Calculated properties

Task: estimate the r2SCAN+rVV10//rev-vdW-DF2 result for the elementary step IrF6* + AlH2* → IrF5* + AlH2F* on Al/Ir-terminated IrAl(110) (remark: this method puts whole depositions too far uphill; the surface itself rearranges; a bond is so stretched that an adsorbate may be little more than its pieces).
Answer: reaction energy E_rxn, non-interacting separate adsorbates -3.53 eV

Task: estimate the r2SCAN+rVV10 on rescaled rev-vdW-DF2 geometries result for the N_Ni defect 0.7 Å beneath the Si-terminated (111) surface of NiSi2 (N moves off-site on relaxation) (remark: the same calculation in rev-vdW-DF2 missed its lab check on pure metals; reference state: a whole plane shifted sideways, so it may depend on the slab's size).
Answer: segregation energy relative to the equivalent site 3.8 Å below the surface (negative if this site is favored) -0.56 eV

Q: What does LDA give for Li-P co-doped wurtzite AlN with 8.33% Li and 8.33% P on the cation sites (cell and ions relaxed to zero stress, single Al40Li4P4N48 SQS cell)?
A: The basal-plane static dielectric constant at fixed strain is 9.11 and the static relative permittivity εr along c at constant strain is 11.75.

Q: What does optB88-vdW//rev-vdW-DF2 give for the reaction Ti(N(CH3)2)2(C2H5)Cl* → Ti(N(CH3)2)2Cl* + C2H5* on Al-terminated γ-TiAl(110) (remark: the same calculation in rev-vdW-DF2 missed its lab check)?
A: The activation energy from the adsorbed reactant is 0.62 eV.

Q: What does transition-state theory on HSE06-D3(BJ)//r2SCAN+rVV10 give for the reaction O-[C3H9Si]* + HfI4 → O-HfI3* + [C3H9Si]I at a full inhibitor layer of (dimethylamino)trimethylsilane (bound by SiMe3(NMe2) + H* → SiC3H9* + C2H7N; 2.5 per nm²) on a-HfO2 with an OH site density of 6.7 sites/nm² (1.19 nm² slab cell, gas phase at 10 Pa) (remark: not checked against measurements; from a constrained structure, not a true saddle; one patch of a glass that a learned potential made; with estimated vibrations)?
A: The activation energy for reaction out of the adsorbed state from the Arrhenius equation at 250 °C is 0.99 eV, the log10 of the first-order rate constant for reaction of the adsorbed species, in s⁻¹, at 250 °C is 3.6 and the decadic logarithm of the reaction probability per incident molecule at 250 °C is -0.3.

Q: What does HSE06 give for the magnesium–vacancy complex (Mg(Al)–v(O)) in alpha-alumina [R-3c] (most stable geometry for each charge state) (remark: not checked against measurements)?
A: The donor level (+/0) above Ev is 3.90 eV, the pressure coefficient of the energy separation from the VBM up to the (+1/0) level is -13 meV/GPa and the d[EC − ε(+1/0)]/dP is 65 meV/GPa.

Task: estimate the HSE06 on r2SCAN geometries result for an O atom (bonded to 3 In and 1 Ga; 2.90 Å from the defect) at an O vacancy holding one H (charge +1; as H on metal; the missing O was bonded to 3 In and 1 Ga; nearest metals Ga at 1.9 Å, In at 2.2 Å, In at 2.5 Å, In at 2.8 Å and In at 3.2 Å) in amorphous indium gallium oxide with an atomic In:Ga ratio of 1:1 (remark: such values missed their lab check; a learned potential made the glass).
Answer: C_Q(¹⁷O) 2.03 MHz

Q: What does binary-encounter-Bethe (BEB) theory on Hartree-Fock orbitals with an ωB97M-V threshold give for gaseous CoMe(CO)3 (name: tricarbonyl(methyl)cobalt) (remark: not checked against measurements; its ionization threshold is unsure; Hartree-Fock's electronic state may differ from DFT's; a ground state's spin is unsure)?
A: The 50 eV total electron ionisation (EI) cross-section is 11.9 Å², the 70 eV total electron ionisation (EI) cross-section is 13.4 Å², the 100 eV total electron ionisation (EI) cross-section is 13.9 Å², the 200 eV total electron ionisation (EI) cross-section is 12.2 Å², the 500 eV total electron ionisation (EI) cross-section is 7.84 Å² and the 1000 eV total electron ionisation (EI) cross-section is 4.96 Å².

Q: What does r²SCAN give for an isolated [111] wire in vacuum, 1.56 nm in diameter, of ruthenium aluminide (RuAl) [Pm-3m] (modeled as a periodic Al37Ru37 cell of 74 atoms) (remark: not checked against measurements; magnetic here, unlike the bulk, perhaps spuriously)?
A: The energy per atom relative to the bulk crystal at 0 K is 0.556 eV/atom and the (E − E_bulk)/A at 0 K (A the nominal surface area) is 2.61 J m-2.

Q: What does DD-PBE0 on HSE06 geometries give for oxygen-site nitrogen (N(O)) in rutile tin dioxide (charge +3, spin 1, about C1 symmetry, nucleus: N with 1 O at 1.27 Å and 1 Sn at 2.22 Å, part of the defect and with the most spin) (remark: this charge is never the stable one)?
A: The isotropic hyperfine parameter A_iso of ¹⁴N is 28.8 MHz, the b(¹⁴N) in A∥ = a + 2b is -18.3 MHz, the ¹⁴N nuclear quadrupole coupling constant is 1.89 MHz and the integrated spin magnetization in the atom's Voronoi volume is 1.254 electrons.

Task: estimate the rev-vdW-DF2 result for the reaction SiF2(CH3)2* → SiF2CH3* + CH3* on W(110) (remark: the saddle is mainly another motion than the bond's breaking).
Answer: transition-state C–Si bond length for the bond being broken 1.93 Å, modulus of the imaginary harmonic frequency of the transition structure on a rigid slab 77 cm^-1, Q_ads^TS (Bader, net) -0.52 e and zero-point energy correction to the forward activation energy -0.07 eV

Task: estimate the r2SCAN+rVV10 result for the ligand transfer F* + TiCl4 → Cl* + TiFCl3, which hands Cl to a top Zn atom (originally bonded to 4 F and 1 O) on fluorinated w-ZnO(10-10) (11.9 F/nm²) (A = 1.34 nm² per surface cell) (remark: the saddle covers only part of the step; the surface is metastable, as it has a lower form).
Answer: interatomic Cl-Zn distance in the activated complex (bond made by the reaction) 2.36 Å, interatomic Ti-F distance in the activated complex (bond made by the reaction) 2.18 Å, titanium-chlorine distance in the transition-state geometry, for the bond that breaks 2.66 Å, fluorine-zinc distance in the transition-state geometry, for the bond that breaks 2.06 Å and lower limit of the imaginary vibrational frequency at the transition state 43 cm^-1

Task: estimate the ωB97M-V/C-PCM//B3LYP-D4 result for the aqueous reaction between H2O2 and the [Ga(OH)3(NH2)]⁻ anion yielding NH3 and [Ga(OH)3(OOH)]⁻ (1 molar in pure water, molecules treated as undissociated, explicit solvent omitted) (remark: checked against only a few measurements).
Answer: Gibbs free energy of reaction at 25 °C -50.2 kJ mol⁻¹

Q: What does a collision-limit estimate on ωB97M-V//PBE0-D3(BJ) give for the gas-phase reaction Hf(NEtMe)(OMe)3 → Hf(NEtMe)(OMe)2 + OMe (remark: not checked against measurements)?
A: The log10(k∞,max/s⁻¹) at 200 °C is -34.7, the log10(k∞,max/s⁻¹) at 300 °C is -25.3 and the log10(k∞,max/s⁻¹) at 400 °C is -18.7.

Task: estimate the PBEsol result for Zn-doped rutile TiO2 with 1 Zn replacing Ti and 1 O vacancy per 16 formula units (lowest-energy configuration found, relaxed to zero stress, space group Cm, parent rutile axes with a ≤ b) (remark: not checked against measurements).
Answer: unit cell parameter a 4.605 Å, unit-cell dimension b 4.605 Å, lattice constant c 2.949 Å, V_cell/Z 31.26 Å3 and largest deviation of α, β or γ from 90° 1.0 deg

Task: estimate the r2SCAN+rVV10 result for the reaction Ge2H6(g) → GeH3* + GeH3* (dissociative adsorption) at the two atoms of one dimer (bare Si and bare Si) on otherwise H-covered Si(001)-2×1, with one C atom in the nearest like top site that isn't bonded to the site (2.36 nm² cell) (remark: this method missed its lab check on barriers; a lower path may exist; other bonds change too; the product isn't quite the equation's).
Answer: reverse activation energy 1.43 eV

Q: What does RPBE + dilute-defect thermodynamics give for Ni2Al3 [P-3m1] (Al excess of 0.2 at.%) (remark: the same calculation in r2SCAN missed its lab check on diffusion in compounds)?
A: The Ea,eff for V_Al-mediated diffusion along [001] at 300 °C (formation + migration) is 3.70 eV and the Ea,eff for V_Ni-mediated diffusion along [001] at 300 °C (formation + migration) is 2.79 eV.

Q: What does rev-vdW-DF2 give for the loss of one H atom from adsorbed NCH2CHN to the Al/Ni-terminated NiAl(110) surface, leaving NCHCHN* and H* (remark: this method missed its lab check)?
A: The activation energy from the adsorbed reactant is 0.92 eV.

Q: What does r2SCAN+rVV10 give for the reaction Si-Si + HF → Si-F + H-Si of one molecule with one Si-Si bond in Si52N56H16 model of Si-rich a-SiN:H with 13% hydrogen content (at one 2.44 Å bond picked for a low product, with the attacked Si bonded to 3 N and 1 Si, and the leaving Si to 3 N and 1 Si at angles of 90°, 114° and 119° to the bond) (remark: this method missed its lab check on reaction energies; the glass is a bond-switching model)?
A: The reaction free energy ΔG (T = 25 °C, p = 1 bar for each gas) is -1.29 eV, the reaction free energy ΔG (T = 400 °C, p = 1 bar for each gas) is -0.68 eV and the reaction free energy ΔG (T = 900 °C, p = 1 bar for each gas) is 0.10 eV.

Task: estimate the PBE0-D4//rev-vdW-DF2 result for crystalline HgI2 (molecular crystal, space group Cmc21, 2 formula units per primitive cell) (remark: the same calculation in rev-vdW-DF2 missed its lab check on differences between like compounds).
Answer: magnitude of the static lattice energy (vibrations neglected) 96.6 kJ mol⁻¹, enthalpy of sublimation at 298 K 93.0 kJ mol⁻¹ and static sublimation energy (D4 dispersion term only) 83.4 kJ mol⁻¹

Task: estimate the rev-vdW-DF2//r2SCAN+rVV10 result for MoO2Cl2 adsorbed on a full inhibitor layer of aniline (bound by aniline + OH* → C6H6N* + H2O; 3.4 per nm²), less one molecule per cell, on a-SiO2 with an OH site density of 4.1 sites/nm² (slab cell with a surface area of 1.45 nm²) (remark: not checked against measurements; one patch of a glass that a learned potential made; the slab has a lower form).
Answer: molecular adsorption energy (negative if bound) -0.58 eV

Task: estimate the scalar-relativistic r2SCAN result for a single gas-phase pair of neutral Si and Nb atoms (lowest-energy state found, ratio of the interatomic potential to the unscreened nuclear repulsion) (remark: not checked against measurements).
Answer: screening function φ(1.1 Å) 0.00912, screening function φ(1.2 Å) 0.00626, screening function φ(1.3 Å) 0.00425, screening function φ(1.4 Å) 0.00283, screening function φ(1.5 Å) 0.00181 and screening function φ(1.6 Å) 0.00101

Q: What does ωB97M-V without VV10//ωB97X-D3(BJ) give for gaseous NiF(dmap) (name: (1-dimethylamino-2-propoxo)fluoronickel)?
A: The molecular dipole moment is 4.92 D.

Q: What does PBE0-D3(BJ)//ωB97X-D3(BJ) give for the electron-induced cleavage of a free Ti(SiH3)4 molecule into neutral Ti(SiH3)3, the SiH3⁺ fragment ion and 2 outgoing electrons (remark: not checked against measurements)?
A: The thermochemical threshold at 0 K is 9.87 eV.